Computed values

When HCOOH(ads) on dehydrated amorphous SiO2, 1.4 free OH per 100 Å², strained Si exposed (coverage 0.69 per nm², reacted: split into CHO2 (on Si) and H (on O), 1 O-H bond opened) is calculated with RPBE-D3//r²SCAN+rVV10 (remark: the same calculation in r2SCAN+rVV10 missed its lab check; one small patch, and a learned potential made the glass; the surface is metastable, as it has a lower form; other products may be lower), the energy change on reactive adsorption of the gas-phase molecule (negative if exothermic) is -2.45 eV.